revPBE predicts that ordered PbS₀.₅Se₀.₅ (P3m1) has a formation enthalpy of -0.6 eV/atom.

PBEsol gives Ta₂NbC₃ (P3̄m1) a formation enthalpy of -0.7 eV/atom.

MACE-MPA-0 (machine-learned potential) gives Hf2Ir (I4/mcm) a formation enthalpy of -0.7 eV/atom.

r2SCAN gives Al₂Zr₄CN (P3̄m1) a formation enthalpy of -1.0 eV/atom.

PBEsol gives HfTiCP (P3m1) a formation enthalpy of -0.9 eV/atom.

PBE gives Al₂CaC₂ (P3̄m1) (remark: doubtful: it includes the strain energy of another functional's geometry) a formation enthalpy of -0.3 eV/atom.

vdW-DF-C09 predicts that ordered MgTe₀.₂₅Se₀.₇₅ (Cm) (remark: doubtful: it includes the strain energy of another functional's geometry) has a formation enthalpy of -1.2 eV/atom.

PET-OMat-S (machine-learned potential) gives ZnBa₂N₂ (I4/mmm) a formation enthalpy of -0.5 eV/atom.

PBEsol predicts that In3N2P (P3m1) has a formation enthalpy of 0.1 eV/atom.

PBE gives ordered Mg₀.₂₅Zn₀.₇₅O (Pm3̄m) (remark: doubtful: it includes the strain energy of another functional's geometry) a formation enthalpy of -1.6 eV/atom.

PBEsol gives TlNaS₂ (R3̄m) a formation enthalpy of -0.6 eV/atom.

PBE predicts that TaNbRu2 (P4/mmm) has a formation enthalpy of -0.3 eV/atom.